Calculated properties

compound  system  theory  remark  atoms-in-molecules (AIM) charge on the Si undergoing attack [e]  Bader charge q(O) of the leaving atom [e]  net Bader charge on the reacting molecule's attacking H [e]  partial charge (Bader) on the transferred H [e]
non-crystalline SiOₓ of composition x = 1.75 (Si40O70 cell)  reaction Si-O + H2 → Si-H + H-O of one molecule with one Si-O bond, pre-reaction complex at a representative 1.62 Å Si–O bond, attacked Si coordinated by 4 O, leaving O by 2 Si at 125° to that bond  r2SCAN+rVV10  the glass is a bond-switching model  3.26  -1.62  0.00  -0.01